Computed values

TASK predicts that BaSrLa4Cd2O10 in I422, no. 97 has an electron band mass of 1.00 m_0.
HSE06 predicts that TiSnTe4 in P3m1, no. 156 (+0.75% biaxial strain parallel to (0001)) has a theoretical band gap of 0.00 eV.
r2SCAN predicts that CaPbSeO6 in P312, no. 149 has a minimum optical phonon frequency ω_min at the Γ point (imaginary modes negative) of 74.20 cm⁻¹, a mean electronic dielectric constant ε_∞ of 3.950, an orientationally averaged refractive index in the long-wavelength limit of 1.987 and an extraordinary minus ordinary refractive index of -0.311.
HSE06 predicts that V2GaC MAX phase (+3% biaxial strain parallel to (0001), zero out-of-plane strain) has a theoretical band gap of 0.00 eV.
EAM (force field) predicts that Ti4CoCuAl4 in Amm2, no. 38 (remark: doubtful: it relaxed to a cell whose proportions differ from the given one's by over 8%) has a shear modulus (VRH average) of 30.33 GPa, a VRH Young's modulus of 80.38 GPa, a Γ-point frequency of the computational cell's topmost phonon branch of 297.9 cm⁻¹, an E_mix (ref. Ti2CoAl2 and Ti2CuAl2, both I4mm) of 1.440 meV per atom, an isotropic Poisson ratio (VRH) of 0.325 and a polycrystalline longitudinal sound velocity of 5.189 km/s.
r2SCAN gives V6SiAs in Pm-3, no. 200 an intrinsic resistivity at 300 K of 102.1 μΩ cm.
LDA predicts that Cr4Ga in I4/m, no. 87 (remark: without LO-TO splitting) has a top zone-centre optical mode of 351 cm⁻¹.
SCAN+rVV10 gives Tl2H2I3Br in Fmm2, no. 42 (-1% biaxial strain parallel to (001)) a cell volume per atom of 30.9 Å³ per atom.
TASK gives BiAsO4 in Pbcn, no. 60 a theoretical minimum direct energy gap of 4.441 eV.
SG4 predicts that LaCo2B2 in I4/mmm has a cell volume per atom of 12.8 Å³ per atom.
PET-OMAD-S+D3(BJ) (machine-learned potential) predicts that InGa5Se5S in Cm, no. 8 (remark: without LO-TO splitting) has a top zone-centre optical mode of 325 cm⁻¹.
LDA gives CaScAu2Ga2 in P-3m1, no. 164 (at a pressure of 8 GPa) a cell volume per atom of 17.5 Å³ per atom.
LDA+SOC gives SrMgAg in I4/mmm a N(E) within ~0.2 eV of E_F of 0.704 states/eV per atom.
PBEsol gives Hf2GaC in R3m an intrinsic resistivity at 300 K of 18.2 μΩ cm.
r2SCAN predicts that Hg7S2Se2Te3 in C2/m, no. 12 has a mass density of 9.516 g/cm3, a mean nearest-neighbor separation of 2.809 Å, a cell parameter a of 18.30 Å, a cell parameter along the b axis of 4.047 Å, a cell parameter along the c axis of 10.24 Å and a lattice angle β of the conventional cell of 112.5 °.
PET-MAD-S 1.6 (machine-learned potential) predicts that In2ZrF6 in C2/m, no. 12 has a cell volume per atom of 19.4 Å³ per atom.